First-principles data

[GGA-PBEsol] orthorhombic Mg2SSe (#59): computed band gap = 1.9 eV
[HSE] tetragonal Ga3Au4La2Sb (#115), neutral lanthanum vacancy defect, 30-atom cell, from the pure elements (remark: doubtful: it includes the strain energy of another functional's geometry): defect formation energy = 4.3 eV
[rVV10] triclinic SnWS4 (#1): volume = 22 Å³ per atom
[r²SCAN] monoclinic WB (#15), cadmium-on-tungsten substitution, 1 in 14: density of states within about 0.4 eV of the Fermi level = 0.351 states/eV per atom